compound; space group; method; remark; enthalpy of mixing ΔH_mix from the P6322 end members SiO2 and SnO2 [meV/atom]
ordered Sn0.25Si0.75O2; P3, no. 143; DFT-PBEsol; doubtful: the cell and its end members may not have kept one structure; 6.966